Computed values

The 119Sn Mössbauer spectrum of Sn2Si2O7 (P-1) was studied in r²SCAN, where its mean isomer shift against CaSnO3 or SnO2 equals 1.94 mm/s.